Computed values

compound & space group & functional & remark & ΔE_mix vs. Pmma LaZn₂In and Pmma LaZn₂Ga [meV/atom] \\
\hline
GaInLa₂Zn₄ & Pmm2, #25 & WC & doubtful: it includes the strain energy of another functional's geometry & 11.61 \\